Calculated properties

initially bare Mo(100), then modified (added F: 1.3 per nm²), recoil ejection of MoF from the surface, kick along the outward normal to the group MoF as a whole with ligands that it shared with its neighbours, which has 9 Mo-Mo and 1 F-Mo bonds to the surface and whose Mo lies 1.69 Å below the highest atom, 0.79 nm² cell at 0 K, one trajectory after a recoil of 7.926 eV / r2SCAN molecular dynamics / kinetic energy of the MoF centre-of-mass motion normal to the surface after 167.04 fs 0.73 eV / kinetic energy of the MoF centre-of-mass motion normal to the surface after 219.34 fs 0.42 eV